Task: estimate the r²SCAN result for Ba2SrCaS4 (space group Cmmm).
Answer: mean distance from Ba to its 6 nearest neighbours 3.094 Å

Q: What does HSE give for barium calcium palladium oxide (BaCaPdO4) (space group P2/m, no. 10)?
A: The mean distance from Ba to its 6 nearest neighbours is 2.637 Å and the mean distance from Ca to its 6 nearest neighbours is 2.337 Å.

Task: estimate the r²SCAN result for Sr5BaSSe3Te2 (space group Cm, no. 8).
Answer: mean distance from Ba to its 6 nearest neighbours 3.289 Å and mean distance from Sr to its 6 nearest neighbours 3.212 Å